Au2AlGaS4 in I-4 | PET-OMat-S (machine-learned potential) | volume: 21.5 Å^3/atom